Calculated properties

orthorhombic Zn2SSe (Ima2) by PET-MAD-S 1.6 (machine-learned potential) -> formation energy -0.9 eV per atom